{"compound": "hydroxylated bixbyite In₂O₃(111) substrate with 3.4 × 10¹⁴ bridging OH groups/cm²", "system": "surface In atom (bonded to 5 O, and to O of the adsorbate; 1.3 Å below the adsorbate-free surface's top heavy atom) beside reacted acetylacetone (enol) (split into C5H7O2 (on In) and H (on O)), surface concentration Γ = 0.56 nm⁻²", "method": "r2SCAN+rVV10", "remark": "other products may be lower", "shortest In-O bond distance [Å]": 2.10, "longest In–O bond [Å]": 2.36, "indium–oxygen bond distance to the adsorbate [Å]": 2.24}
{"compound": "baddeleyite (zirconium(IV) oxide)", "system": "oxygen vacancy defect neighboring a silicon substitutional on zirconium, charge +1, spin 1/2, on the O site with 3 Zr at a mean 2.09 Å, about C1 symmetry, nucleus: Zr with 6 O at 2.03 to 2.29 Å, with the most spin", "method": "DFT-HSE06", "remark": "not checked against measurements; this charge is never the stable one", "quadrupolar coupling constant of ⁹¹Zr [MHz]": -47.1, "asymmetry parameter η": 0.75}
{"compound": "neodymium-doped GaN, hexagonal BN-like polymorph with planarity enforced, 25% cation-site doping", "system": "zero external stress, random alloy modelled by one Ga₃₆Nd₁₂N₄₈ SQS", "method": "DFT (LDA)", "remark": "not checked against measurements", "unit-cell parameter a [Å]": 3.476, "c lattice parameter [Å]": 4.898}
{"compound": "amorphous SiO₂ with 4.1 F atoms/nm²", "system": "C atom (bonded to 2 H, N and C) of intact adsorbed BuNH2, surface concentration Γ = 0.69 nm⁻²", "method": "PBEsol ΔSCF on r2SCAN+rVV10 geometries", "remark": "not checked against measurements; one small patch, and a learned potential made the glass; the surface is metastable, as it has a lower form", "core-level C 1s binding-energy shift (relative to C bonded to 2 H, N and C in gaseous BuNH2) [eV]": 1.21}
{"compound": "near-interface H interstitial in HfSiO₄/Si(001)", "system": "0.1 Å into the Si from interface 2, the lower (001) face of Si against HfSiO4, bonded to 1 O at charge +1, bonded to 1 Si at charge -1, Fermi level at the VBM of Si, against H2 molecules", "method": "DFT-HSE06", "remark": "one site in one model; not checked against measurements", "formation energy of the defect with charge q = +1 [eV]": 0.35}
{"compound": "hexagonal lanthanum sesquioxide", "space_group": "P3̄m1, no. 164", "system": "oxygen self-interstitial neighboring a germanium substitutional on lanthanum, charge +2, spin 1/2, about C1 symmetry, nucleus: La with 8 O at 2.31 to 3.20 Å, 2.58 Å from the atom with the most spin", "method": "DD-PBE0 on HSE06 geometries", "remark": "the isotropic part lacks core polarization", "A_iso(¹³⁹La) [MHz]": -8.34, "b(¹³⁹La) (A∥ = a_iso + 2b) [MHz]": 1.81}
{"compound": "LiF(100)", "system": "ligand transfer F* + SnCl2 → Cl* + SnFCl, which hands Cl to a top Li atom (originally bonded to 5 F), 1.18 nm² cell", "method": "HSE06-D3(BJ)//r2SCAN+rVV10", "remark": "r2SCAN+rVV10 missed its lab check on barriers; no saddle was found; the product has a lower form", "activation energy from the adsorbed state [eV]": 3.33}
{"compound": "carborundum", "space_group": "F4̄3m, no. 216", "system": "Si-site As in the core of the 90° Si-core Shockley partial, Burgers vector 1/6⟨112⟩, line along ⟨110⟩, glide plane (111), core structure: glide set, with the double-period reconstruction, one defect per 12.3 Å of line", "method": "dielectric-dependent r2SCAN hybrid on r2SCAN geometries", "remark": "the same calculation in r2SCAN missed its lab check in Si", "Eb to the dislocation (q = +1, Eb > 0 attractive) [eV]": 0.91}
{"compound": "PtAl2", "space_group": "Fm-3m", "system": "free-standing 0.63 nm thick (110) film, 3 atomic layers, 300 K, current along [1-10]", "method": "PBEsol + non-self-consistent spin-orbit coupling on rescaled r2SCAN geometries", "remark": "not checked against measurements", "ballistic Landauer conductance per width [G₀/nm]": 4.75, "area-specific ballistic conductance G_bal/A [×10¹⁵ S/m²]": 0.589, "ballistic conductance per unit area relative to bulk": 0.687, "conductivity relative to bulk at the same constant relaxation time": 0.437}
{"compound": "*SiF₃N(CH₃)₂ → *N(CH₃)₂ + *SiF₃ on the Si-terminated (110) facet of Mo₅Si₃", "method": "RPBE//rev-vdW-DF2", "remark": "not checked against measurements", "reaction energy with each species adsorbed separately [eV]": -0.44}
{"compound": "gaseous Mo(OAc)3", "system": "name: tris(acetato)molybdenum", "method": "G0W0@ωB97X-D3(BJ)//ωB97X-D3(BJ)", "remark": "not checked against measurements", "ionisation energy of occupied level 19, counted from the highest, degenerate levels grouped [eV]": 33.4}
{"compound": "the reactant complex of the gas-phase ligand exchange Ni(tmeda)Cl2 + SiH(CH3)3 → NiH(tmeda)Cl + SiCl(CH3)3", "system": "triplet; tmeda: tetramethylethylenediamine", "method": "ωB97X-D3(BJ)", "entropy change from the isolated reactants at 298 K and 1 bar [J/(mol K)]": -169.4, "r(Ni–Si) for the extra bond linking the two reactants [Å]": 3.10, "MBO of the extra Ni–Si bond between the two reactants": 0.12, "sum of Hirshfeld charges on the atoms of the first reactant [e]": -0.01, "summed atomic spin populations Σρ_spin of the reactant 1 fragment": 1.94}
{"compound": "zinc blende Si₀.₅Ge₀.₅", "system": "nickel substitutional on silicon, an ordered alloy, charge +1, spin 1/2, about C3v symmetry, nucleus: Ni with 4 Ge at 2.31 to 2.35 Å, part of the defect and with the most spin", "method": "DFT-HSE06", "remark": "transition-metal guests' couplings missed their lab check; sensitive to the k-mesh; much of the isotropic part may be the PAW potential's error; rough, as it's sensitive to the k-mesh; the orbital term is left out, and may be large", "⁶¹Ni isotropic hyperfine coupling constant a_iso [MHz]": 32.3}
{"compound": "an N vacancy with added Cl near the interface of SiO2 on GaN(1-100)", "system": "0.5 Å into the GaN from interface 1", "method": "DFT-HSE06", "remark": "one site in one model; a metastable level; includes a wider rearrangement of the stack; its depth differs with its charge; this method missed its lab check", "energy of the +1/0 transition level relative to the valence-band edge of GaN [eV]": 1.40}
{"compound": "Cu2Al3", "space_group": "P-3m1", "system": "free-standing 2.99 nm thick (0001) film, 30 atomic layers, both faces Al-terminated and cut 0.95 Å above the next Cu layer, 300 K, current along [11-20]", "method": "RPBE on rescaled r2SCAN geometries", "remark": "not checked against measurements; run without spin, though it may be magnetic", "ballistic Landauer conductance per width [G₀/nm]": 24.1, "area-specific ballistic conductance G_bal/A [×10¹⁵ S/m²]": 0.611, "ballistic conductance per unit area relative to bulk": 1.01, "conductivity relative to bulk at the same constant relaxation time": 0.813}
{"compound": "cubic BN (F-43m) with C on 6.25% of the N sites (5.3×10²¹ cm⁻³)", "system": "periodic array of neutral dopants, at the undoped r2SCAN lattice, no spin-orbit coupling", "method": "DFT-r2SCAN", "remark": "the same calculation in HSE06 missed its lab check", "calculated carrier-induced bandgap shift at matched hole density (undoped host, uniform neutralising background) [eV]": 0.106, "optical effective mass for the same hole doping modelled by a uniform neutralising background instead of dopants [m_e]": 0.765, "unscreened Drude plasma frequency of the pure host with equivalent jellium-compensated hole doping [eV]": 3.10}
{"compound": "superlattice of alternating (110) layers of perovskite BaTiO₃ and BaZrO₃", "system": "alternating 1 and 1 cation planes, zero stress", "method": "HSE06 on r2SCAN+rVV10 geometries", "remark": "not checked against measurements", "ΔEf w.r.t. 0.5 BaTiO₃ + 0.5 BaZrO₃ (both perovskite) [meV per formula unit]": -7.0}
{"compound": "wurtzite gallium mononitride", "space_group": "P6₃mc, no. 186", "system": "nitrogen self-interstitial neighboring a boron substitutional on gallium, charge +1, Cs symmetry, local vibrational mode: the 6th highest of 8, in a phonon gap", "method": "DFT-r2SCAN", "fraction of the mode's kinetic energy on one N atom 1.60 Å from the defect B atom": 0.26, "fraction of the mode's kinetic energy on one N atom 1.61 Å from the defect B atom": 0.24, "kinetic energy distribution (KED) fraction for the B atom in the defect": 0.15, "fraction of the mode's kinetic energy on one N atom 1.65 Å from the defect B atom": 0.13, "kinetic energy distribution (KED) fraction for the N atom in the defect": 0.08}
{"compound": "reaction Ni(CH2CHCH2)(Cp)* → Ni(cyclo[CCHCHCHCH])(CH2CHCH2)* + H* on Ni-terminated δ-Ni2Si(100) (axes b < a < c) precovered with 7.6 H per nm²", "system": "slab cell with a surface area of 1.05 nm²", "method": "rev-vdW-DF2", "remark": "this method missed its lab check on clean surfaces' barriers; the layer rearranges into a higher form than its reference, and a lower one may exist; an adsorbate's ring lies on the surface, and has nearly left its metal; DFT didn't follow the whole path", "activation energy (Ea) relative to the adsorbed reactant state [eV]": 1.29}
{"compound": "cobalt disilicide", "space_group": "Fm3̄m, no. 225", "system": "Mg on Si's site near Si on Co's site", "method": "RPBE", "remark": "not checked against measurements", "ΔEf relative to substitutional Mg on the Co sublattice [eV]": -0.77}
{"compound": "clean m-HfO₂(001)", "system": "surface Hf atom (bonded to 4 O, and to 2 F of the adsorbate; 0.8 Å below the adsorbate-free surface's top heavy atom) beside reacted BF3 (split into BF2 (on Hf and O) and F (on Hf)), surface concentration Γ = 0.95 nm⁻²", "method": "PBEsol ΔSCF on r2SCAN+rVV10 geometries", "remark": "its lab check passed, but had no case like this; the surface is metastable, as it has a lower form; its calibration, in a metal, may not carry over; other products may be lower; less sure for a transition metal in a compound", "Hf 4f7/2 core ionization energy (relative to the vacuum level of the surface with no adsorbate, calibrated using one experimental peak) [eV]": 22.04}
{"compound": "clean (010) facet of α-MoO₃", "system": "ligand transfer O* + GeF4 → O-GeF3* + F*, which hands F to a top Mo atom (originally bonded to 6 O), 1.29 nm² slab cell", "method": "rev-vdW-DF2//r2SCAN+rVV10", "remark": "not checked against measurements; the slab may be too thin", "binding energy of the reactant on the surface before reaction (negative if bound) [eV]": -0.22, "reaction energy relative to the separated reactants [eV]": 0.43}
{"compound": "chlorine ingress at the Co/Si-terminated (100) face of CoSi", "system": "areal density 1.3 Cl nm⁻², inward hop from the lowest-energy on-surface site to the lowest-energy site between 2.15 and 4.3 Å deep", "method": "r2SCAN+rVV10 on rescaled rev-vdW-DF2 geometries", "remark": "not checked against measurements; the slab may have a lower magnetic state; a lower route may have been missed; the saddle leads to a state with a displaced host atom", "overall classical barrier height (ZPE excluded) [eV]": 10.62}
{"compound": "unmodified RuO₂ (110) surface", "system": "ordered monolayer of the phosphonic acid C6H7O3P (R-PO(OH)2 → RPO3H* + H*, R = phenyl, H* on a surface anion)", "method": "rev-vdW-DF2", "remark": "this kind of calculation missed its lab check; r2SCAN+rVV10's magnetism here may be an artefact; at one density or more, not every molecule is bonded to the surface; at one density or more, protons moved, so the layer isn't quite the equation's product; at one density or more, without spin, though the layer may be magnetic", "SAM packing density with the lowest energy per adsorbate (2.55 vs 3.4 vs 5.1) [molecules/nm²]": 2.55}